DFT results

When a Zr atom (in C9H17N2Zr; bonded to 2 N and 5 C, and to O of the surface) of reacted ZrCp(NMe2)3 (split into C9H17N2Zr (on O and Zn) and C2H6N (on Ga)) on bare amorphous InGaZnO4 (coverage 0.86 per nm²) is calculated with r²SCAN ΔSCF on r²SCAN+rVV10 geometries (remark: not checked against measurements; one small patch, and a learned potential made the glass; other products may be lower; less sure for a transition metal in a compound), the initial-state part of the Zr 3d5/2 shift (relative to Zr bonded to 3 N and 5 C in gaseous ZrCp(NMe2)3) is 2.88 eV. When a Zr atom (bonded to 4 Cl and H) of intact adsorbed ZrCl4 on 2×1-reconstructed Si(100) slab with both atoms of every dimer singly H-terminated (0.85 nm⁻² coverage) is calculated with r²SCAN ΔSCF on r²SCAN+rVV10 geometries (remark: not checked against measurements; less sure for a transition metal in a compound), the initial-state part of the Zr 3d5/2 shift (relative to Zr bonded to 4 Cl in gaseous ZrCl4) is -0.32 eV. When a Zr atom (bonded to 4 Cl, and to 3 O of the surface) of intact adsorbed ZrCl4 on clean α-Al2O3(0001) surface (0.73 nm⁻² coverage) is calculated with r²SCAN ΔSCF on r²SCAN+rVV10 geometries (remark: not checked against measurements; less sure for a transition metal in a compound), the initial-state part of the Zr 3d5/2 shift (relative to Zr bonded to 4 Cl in gaseous ZrCl4) is -0.20 eV. When a surface Zr atom (bonded to 6 O, and to O of the adsorbate; 1.4 Å below the adsorbate-free surface's top heavy atom; one of 3 alike) beside intact adsorbed Mo(CO)6 on pristine monoclinic ZrO2(-111) (0.75 nm⁻² coverage) is calculated with r²SCAN ΔSCF on r²SCAN+rVV10 geometries (remark: its lab check passed, but had no case like this; less sure for a transition metal in a compound), the initial-state part of the Zr 3d5/2 shift (relative to the substrate's own line) is 0.03 eV.